Calculated properties

Crystal	Space group	System	Functional	Remark	Result
Ti2TaNbSi8	Cm	-0.5% uniaxial strain along [001]	GGA-PBEsol	-	longest Si bond length in the first coordination shell 2.761 Å; mean strain normal to the load axis 0.110 %
Ba2ZrPbO6	I4/m	-0.8% biaxial strain in the (001) plane	GGA-PBEsol	-	volume per atom 14.9 Å³/atom
Cd2 Hg2 S3 Se1	P3m1	-	Stillinger-Weber (force field)	-	incompressibility 60 GPa
TiSi3C4	P3m1	-	GGA-PBE	-	electron band mass 0.44 mₑ
Ge1 O7 Sc2 Si1	Cm	-	r²SCAN	doubtful	direction-averaged hole mass m_h (harmonic mean) 2.942 mₑ
F7 Na3 Ni2	I4/mmm	-	PBE+U	-	volume per atom 13.0 Å³/atom
Co1 Ir1 Mo6	Pm3̄	+1.5% biaxial strain in the (111) plane, other dimensions held	GGA-PBE	-	total magnetic moment per atom 0.26 μB per atom
Br2 Lu1 O2 Sc1	P4mm	-2.4% biaxial strain in the (001) plane	SevenNet-l3i5+D3(BJ) (machine-learned potential)	-	volume per atom 18.2 Å³/atom
C2 Ca1 Ga2	P2/m	-	GGA-PBEsol	-	density of states N(E) averaged over approximately E_F ± 0.2 eV 0.319 states/eV per atom
Al1 N5 Sc4	I4/mmm	at 2.5 GPa	r²SCAN	-	lowest zone-center optical phonon frequency (negative if imaginary) -87.65 cm⁻¹
Bi1 Sb1 Se1 Te2	R3m	-	MACE-MPA-0+D3(BJ) (machine-learned potential)	-	volume per atom 31.0 Å³/atom
Ge1 O6 Sn1 Zn2	R3	-	rigid-ion Morse (force field)	-	elastic stiffness coefficient c44 105.7 GPa; Poisson's ratio ν_H in the Hill approximation 0.279; longitudinal wave velocity of the polycrystalline aggregate 7.227 km/s; transverse elastic wave velocity in the polycrystal 4.002 km/s; Θ_D (elastic) 611.7 K
zinc-blende HfN	-	+1.2% biaxial strain in the (001) plane	PET-MAD-S 1.6 (machine-learned potential)	-	E_strained − E_unstrained 3.263 meV atom⁻¹; average of the two in-plane principal stresses (tension taken as positive) 2.908 GPa
Ni1 Pt1 Zr2	Amm2	-0.75% biaxial strain in the (001) plane	PET-OMAD-S (machine-learned potential)	-	volume per atom 17.4 Å³/atom
Cr2 Si6 W1	C222	-1% biaxial strain in the (001) plane	GGA-PBE	-	computed electronic band gap 0.22 eV
Ge1 Ni1 Pd1	P4/nmm	-	SevenNet-0 (machine-learned potential)	-	volume per atom 13.9 Å³/atom
Al3 As4 Ga5 Sb4	Cm	-1% uniaxial strain along [100]	LDA	-	volume per atom 24.9 Å³/atom
Hf1 Ti3	Imm2	+1.2% uniaxial strain along [100]	GGA-PBEsol	-	volume per atom 18.1 Å³/atom
Co6 Ge3 Si3 Zr1	P6̄m2	at 1.5 GPa	r²SCAN	-	unit-cell edge length a 4.930 Å; c-axis lattice parameter 7.589 Å; mass per unit volume 7.766 g/cc; mean nearest-neighbour (NN) spacing 2.373 Å; shortest Zr nearest-neighbour distance 2.607 Å; longest Zr bond length in the first coordination shell 3.135 Å
Co4 Ni1 Pt1 Ru2	P2/m	-3% biaxial strain in the (010) plane	GGA-PBE	-	total magnetic moment per atom 0.86 μB per atom
Cd1 S1 Se1 Zn1	P3m1	at 2 GPa	GGA-PBEsol	-	volumetric change -3.037 %
B1 Fe1 Pt1	Ima2	-	GGA-PBEsol	-	volume per atom 10.6 Å³/atom
Ga1 In1 S2	P6̄m2	-2.25% uniaxial strain along [1-100]	HSE06@PBE	-	computed electronic band gap 1.96 eV
Mo3WS8	Imm2	-	PET-OMat-S+D3(BJ) (machine-learned potential)	-	Hill shear modulus 37.01 GPa; Hill-averaged Young's modulus 92.15 GPa; Poisson's ratio ν_H in the Hill approximation 0.245